1. ZnBiNO (P4/nmm), at 12 GPa: r2SCAN-L onset energy of strong light absorption (abs. coeff. 10/μm) 2.107 eV, reflectance (589 nm) 39.91 %, real refractive index (589 nm) 4.381, Im(ñ) at 589 nm 0.457, real refractive index (193 nm) 1.890, Im(ñ) at 193 nm 1.544
2. KNaPo (P4/nmm): r2SCAN meta-GGA onset energy of strong light absorption (abs. coeff. 10/μm) 3.011 eV, reflectance (589 nm) 18.07 %, real refractive index (589 nm) 2.465, Im(ñ) at 589 nm 0.171, real refractive index (193 nm) 1.203, Im(ñ) at 193 nm 1.530
3. double perovskite Ca2MgWO6: r2SCAN meta-GGA onset energy of strong light absorption (abs. coeff. 10/μm) 4.068 eV, reflectance (589 nm) 14.53 %, real refractive index (589 nm) 2.232, Im(ñ) at 589 nm 0.000, real refractive index (193 nm) 1.394, Im(ñ) at 193 nm 0.674
4. 2H-WTe2 (P63/mmc), at 1 GPa: rev-vdW-DF2 onset energy of strong light absorption (abs. coeff. 10/μm) 1.368 eV, reflectance (589 nm) 47.56 %, real refractive index (589 nm) 4.854, Im(ñ) at 589 nm 1.659, real refractive index (193 nm) 1.638, Im(ñ) at 193 nm 2.165
5. SrBi2PbO6 (R3): SCAN onset energy of strong light absorption (abs. coeff. 10/μm) 2.179 eV, reflectance (589 nm) 25.71 %, real refractive index (589 nm) 3.028, Im(ñ) at 589 nm 0.283, real refractive index (193 nm) 1.587, Im(ñ) at 193 nm 1.600
6. Ag2GaAsSe4 (I-4): r2SCAN meta-GGA onset energy of strong light absorption (abs. coeff. 10/μm) 1.464 eV, reflectance (589 nm) 36.22 %, real refractive index (589 nm) 3.522, Im(ñ) at 589 nm 1.280, real refractive index (193 nm) 1.997, Im(ñ) at 193 nm 1.884
7. MgBe7S5Se3 (P3m1): DD-r2SCANH onset energy of strong light absorption (abs. coeff. 10/μm) 6.244 eV, reflectance (589 nm) 14.45 %, real refractive index (589 nm) 2.227, Im(ñ) at 589 nm 0.000, real refractive index (193 nm) 3.205, Im(ñ) at 193 nm 0.201
8. Pb2ZrSnO6 (P4/mmm): DD-PBE0 onset energy of strong light absorption (abs. coeff. 10/μm) 4.423 eV, reflectance (589 nm) 17.12 %, real refractive index (589 nm) 2.411, Im(ñ) at 589 nm 0.000, real refractive index (193 nm) 2.611, Im(ñ) at 193 nm 1.255
9. orthorhombic BaCu2Se2, +3% biaxial strain in the (001) plane: evGW@r2SCAN onset energy of strong light absorption (abs. coeff. 10/μm) 2.329 eV, reflectance (589 nm) 28.32 %, real refractive index (589 nm) 3.234, Im(ñ) at 589 nm 0.344, real refractive index (193 nm) 2.422, Im(ñ) at 193 nm 1.738
10. BaNb2O6 (Pmma): GAM onset energy of strong light absorption (abs. coeff. 10/μm) 2.754 eV, reflectance (589 nm) 21.30 %, real refractive index (589 nm) 2.714, Im(ñ) at 589 nm 0.000, real refractive index (193 nm) 1.933, Im(ñ) at 193 nm 0.638
11. NaBi2S3F (P21/m): GGA-PBEsol onset energy of strong light absorption (abs. coeff. 10/μm) 2.201 eV, reflectance (589 nm) 37.66 %, real refractive index (589 nm) 4.147, Im(ñ) at 589 nm 0.347, real refractive index (193 nm) 1.025, Im(ñ) at 193 nm 1.634
12. Bi3GaS3Te3 (Pm), +2.4% biaxial strain in the (001) plane: MGGAC onset energy of strong light absorption (abs. coeff. 10/μm) 2.110 eV, reflectance (589 nm) 40.51 %, real refractive index (589 nm) 4.452, Im(ñ) at 589 nm 0.455, real refractive index (193 nm) 1.057, Im(ñ) at 193 nm 1.690
13. MgZnBiSbN4 (Pc), -1% biaxial strain in the (001) plane: r2SCAN meta-GGA onset energy of strong light absorption (abs. coeff. 10/μm) 1.937 eV, reflectance (589 nm) 34.82 %, real refractive index (589 nm) 3.616, Im(ñ) at 589 nm 0.940, real refractive index (193 nm) 2.156, Im(ñ) at 193 nm 1.358
14. Ca4HfPtO8 (P2/m), -4.5% biaxial strain in the (010) plane, other dimensions held: GGA-PBEsol onset energy of strong light absorption (abs. coeff. 10/μm) 3.530 eV, reflectance (589 nm) 16.77 %, real refractive index (589 nm) 2.386, Im(ñ) at 589 nm 0.023, real refractive index (193 nm) 2.512, Im(ñ) at 193 nm 1.051
15. KAgPtF6 (P312): r2SCAN meta-GGA onset energy of strong light absorption (abs. coeff. 10/μm) 2.427 eV, reflectance (589 nm) 8.031 %, real refractive index (589 nm) 1.791, Im(ñ) at 589 nm 0.001, real refractive index (193 nm) 1.458, Im(ñ) at 193 nm 0.701
16. HfOI2 (R3m), at 1.5 GPa: r2SCAN+rVV10 onset energy of strong light absorption (abs. coeff. 10/μm) 2.965 eV, reflectance (589 nm) 24.40 %, real refractive index (589 nm) 2.946, Im(ñ) at 589 nm 0.125, real refractive index (193 nm) 2.083, Im(ñ) at 193 nm 1.326